* amorphous GaZnO_x (Ga/Zn = 1/2), 24 Ga atoms, quenched structure 3, no defects: r2SCAN (remark: such values missed their lab check; a learned potential made the glass) mean absolute ⁷¹Ga NQCC (C_Q) over all Ga nuclei 14.0 MHz, average absolute nuclear quadrupole coupling constant (C_Q) of ⁷¹Ga for the 23 sites with 4-fold oxygen coordination 14.3 MHz
* beta-silicon nitride, titanium–magnesium defect pair (Ti<sub>Si</sub>–Mg<sub>Si</sub>), spin-polarized, total moment 0 μB at charge state 0 and 1 μB at charge state -1, not the lowest-energy structure but a metastable one at charge state -1: r2SCAN (remark: the spin is unsure; from an extrapolated curve; such values missed their lab check) structural relaxation energy of the q = 0 state from the atomic positions of the q = -1 state 4.51 eV